Computed values

HISS + transition-state theory with a kT/h prefactor predicts that a regular O atom near the interface of SiO2 on Si0.5Ge0.5(001) strained to Si (0.5 Å into the amorphous SiO2 from interface 1, total charge +1, reaction: H in a bond of the channel → H on the interface's O) (remark: one path at one site in one model; the reactants have a lower arrangement; not checked against measurements) has a lg(k$_{f}$/s⁻¹), ZPE-corrected, at 125 °C of -6.5 and a lg(k$_{f}$/s⁻¹), ZPE-corrected, at 400 °C of 1.6.
RPBE + transition-state theory with a kT/h prefactor gives a silicon dangling bond back-bonded to three silicon atoms near the interface of Al$_{2}$O$_{3}$ with Si(001) (0.5 Å into the Si from interface 2, the lower (001) face of Si against Al2O3, total charge 0, reaction: Si-H + H2O → Si-OH + H2) (remark: one path at one site in one model; the reactants have a lower arrangement; not checked against measurements) a lg(k$_{f}$/s⁻¹), ZPE-corrected, at 125 °C of -4.0 and a lg(k$_{f}$/s⁻¹), ZPE-corrected, at 400 °C of 3.2.
r2SCAN+rVV10 + transition-state theory with a kT/h prefactor gives an O vacancy near the interface of amorphous HfO2 on monolayer MoS2 (2.1 Å into the amorphous HfO2 from interface 1, total charge +1, reaction: H in the O vacancy → the vacancy + H on a nearby anion) (remark: one path at one site in one model; may include a change elsewhere in the stack; not checked against measurements) a lg(k$_{f}$/s⁻¹), ZPE-corrected, at 125 °C of -17.5 and a lg(k$_{f}$/s⁻¹), ZPE-corrected, at 400 °C of -4.9.
r2SCAN+rVV10 + transition-state theory with a kT/h prefactor predicts that an O vacancy near the interface of a-SiO$_{2}$ on ML MoS$_{2}$ (3.2 Å into the amorphous SiO2 from interface 1, total charge 0, reaction: Si-Si + H2 → Si-H + H-Si) (remark: one path at one site in one model; may include a change elsewhere in the stack; not checked against measurements) has a lg(k$_{f}$/s⁻¹), ZPE-corrected, at 125 °C of -15.9, a lg(k$_{f}$/s⁻¹), ZPE-corrected, at 400 °C of -3.9, a base-10 logarithm of the reverse rate constant (s⁻¹) including zero-point energy at 125 °C of -23.8 and a base-10 logarithm of the reverse rate constant (s⁻¹) including zero-point energy at 400 °C of -8.6.